## Mn4Fe2Ga3 [P-3m1], (0001) surface
r²SCAN results
O adsorption energy (r2SCAN): -0.51 eV

## CoThY2 [Pnma], (010) face, slab: large
r²SCAN results
O adsorption energy (r2SCAN): -3.73 eV

## TiFePd6 [P4/mmm], (112) surface
r²SCAN results
O adsorption energy (r2SCAN): -0.73 eV
r2SCAN E_ad(OOH): 2.45 eV
difference in adsorption energy (O minus OOH) at the r2SCAN level: -3.18 eV

## Fe5Al2Si [I4/mmm], (100) surface
r²SCAN results
O adsorption energy (r2SCAN): -1.20 eV
C adsorption energy (r2SCAN): 1.99 eV
difference in adsorption energies (C minus O) at the r²SCAN level: 3.191 eV

## AgFe [P4/mmm], (101) face
r²SCAN results
O adsorption energy (r2SCAN): -0.755 eV

## Fe2ErSi2 [I4/mmm], (001) face
r²SCAN results
O adsorption energy (r2SCAN): -2.09 eV
N adsorption energy (r2SCAN): -1.28 eV
difference in adsorption energies (N minus O) at the r²SCAN level: 0.817 eV

## ZnHf3C2 [P63/mmc], (0001) face
r²SCAN results
O adsorption energy (r2SCAN): -3.829 eV

## Ti4GeSi3 [P21/m], (014) surface
r²SCAN results
O adsorption energy (r2SCAN): -1.586 eV

## MnP-type nickel germanide, (011) face
r²SCAN results
O adsorption energy (r2SCAN): 0.62 eV
C adsorption energy (r2SCAN): 3.31 eV
difference in adsorption energies (C minus O) at the r²SCAN level: 2.69 eV

## AlZr4N2 [Cmcm], (130) face
r²SCAN results
O adsorption energy (r2SCAN): -3.10 eV

## Ir3Fe [Pm-3m], (111) face
r²SCAN results
O adsorption energy (r2SCAN): 0.15 eV
N adsorption energy (r2SCAN): -1.05 eV
difference in adsorption energies (N minus O) at the r²SCAN level: -1.194 eV

## Ir2La2Si [C2/c], (11-1) face
r²SCAN results
O adsorption energy (r2SCAN): -2.57 eV
C adsorption energy (r2SCAN): 1.94 eV
difference in adsorption energies (C minus O) at the r²SCAN level: 4.511 eV

## GaMnNi2 [I4/mmm], (112) face, slab: large
r²SCAN results
O adsorption energy (r2SCAN): -0.38 eV

## Pd2NiTe2 [Ibam], (010) face
r²SCAN results
O adsorption energy (r2SCAN): 2.482 eV
r2SCAN E_ad(OOH): 4.56 eV
difference in adsorption energy (O minus OOH) at the r2SCAN level: -2.07 eV

## V5Nb3 [Cmmm], (001) face
r²SCAN results
O adsorption energy (r2SCAN): -2.144 eV

## Sn3Bi2Te6 [R-3m], (0001) face
r²SCAN results
O adsorption energy (r2SCAN): 1.92 eV
S adsorption energy (r2SCAN): 0.92 eV
difference in adsorption energies (O minus S) at the r²SCAN level: 1.01 eV

## quadruple perovskite Ru4Cu3NaO12, (100) face
r²SCAN results
O adsorption energy (r2SCAN): 1.28 eV
r2SCAN E_ad(OOH): 2.80 eV
difference in adsorption energy (O minus OOH) at the r2SCAN level: -1.52 eV

## Ir3Fe2 [R-3m], (0001) face, slab: large
r²SCAN results
O adsorption energy (r2SCAN): 0.69 eV

## ZnFe2 [P-3m1], (01-11) face
r²SCAN results
O adsorption energy (r2SCAN): -0.77 eV
N adsorption energy (r2SCAN): -0.32 eV
difference in adsorption energies (N minus O) at the r²SCAN level: 0.448 eV

## Pt3Sb2 [Ibam], (010) surface
r²SCAN results
O adsorption energy (r2SCAN): 1.76 eV
r2SCAN E_ad(OH): 0.27 eV
difference in adsorption energy (O minus OH) at the r2SCAN level: 1.48 eV

## ZnNi3B2 [C2/m], (001) face, slab: large
r²SCAN results
O adsorption energy (r2SCAN): 0.05 eV
r2SCAN E_ad(CO): -0.83 eV
difference in adsorption energy (O minus CO) at the r2SCAN level: 0.88 eV

## GaMo2C MAX phase [P63/mmc], (10-10) face
r²SCAN results
O adsorption energy (r2SCAN): -0.90 eV
N adsorption energy (r2SCAN): -0.72 eV
difference in adsorption energies (N minus O) at the r²SCAN level: 0.172 eV

## Fe2Ir [Cmcm], (010) surface
r²SCAN results
O adsorption energy (r2SCAN): -0.04 eV
N adsorption energy (r2SCAN): -0.19 eV
difference in adsorption energies (N minus O) at the r²SCAN level: -0.151 eV

## CuMnLaP2 [I-4m2], (001) face, slab: large
r²SCAN results
O adsorption energy (r2SCAN): -1.07 eV